{"compound": "Zr4CaP5", "space_group": "I4/m, tetragonal", "method": "a learned potential, Reuss's bound at 300 K, on a structure that the potential relaxed and DFT didn't", "MLFF Reuss bound on the bulk modulus at T = 300 K [GPa]": 123.4}
{"compound": "YB2C", "space_group": "P42/mbc", "method": "r2SCAN+rVV10", "α_sol (flat surface) [%]": 53, "LSPR quality factor −ε′/ε″ (λ = 633 nm)": 0.00, "reflectance at 633 nm [%]": 39, "light transmittance τ_v of a layer of thickness 10 nm under daylight illumination [%]": 52, "633 nm reflectivity contrast between light polarizations [points]": 11, "intermediate principal plasma energy normalized to the largest": 0.67}